Calculated properties

H_i in low-density a-InGaZnO4 (ρ = 5.24 g/cm³), 168-atom supercell, sample 3 by HISS + transition-state theory with r2SCAN prefactors (remark: a learned potential made the glass; the activation energy is too high, to judge by measurements) -> log D (base 10, D in cm²/s) at 100 °C with E_F pinned at the CBM and trapping in the -1 charge state -21.6, log D (base 10, D in cm²/s) at 200 °C with E_F pinned at the CBM and trapping in the -1 charge state -17.3, log D (base 10, D in cm²/s) at 300 °C with E_F pinned at the CBM and trapping in the -1 charge state -14.6, log D (base 10, D in cm²/s) at 400 °C with E_F pinned at the CBM and trapping in the -1 charge state -12.6